Computed values

GGA-PBEsol predicts that Te_C in 3C-SiC (charge +2) has a direction-independent on-site spring constant k of tellurium of 24.0 eV/Å².